First-principles data

formula  symmetry  functional  result
FeTiO3  P1  r²SCAN+U  elastic stiffness constant C$_{24}$ 8.2 GPa; elastic stiffness constant C$_{25}$ 4.8 GPa; elastic stiffness constant C$_{26}$ 3.1 GPa; elastic stiffness constant C$_{34}$ 4.6 GPa; elastic stiffness constant C$_{35}$ -3.6 GPa; elastic stiffness constant C$_{36}$ 2.0 GPa
Ti$_3$VSe$_6$  R-3, rhombohedral  DFT (r2SCAN)  slope of ln(magnetic moment) vs. ln(volume) 2.13; bulk modulus under hydrostatic loading 55.7 GPa
TaNbW$_2$B$_4$  Pmm2, orthorhombic  DFT (r2SCAN)  shear modulus μ 212 GPa; Young's modulus (Y) 523 GPa; negative ratio of transverse to axial strain 0.23; density ρ 13.2 g cm⁻³; bulk modulus under hydrostatic loading 322 GPa; elastic anisotropy (universal index) 0.13
CoTe$_2$O$_5$  Pnma, orthorhombic  hybrid DFT (HSE06)  max abs(m) in Co atomic spheres 2.61 μB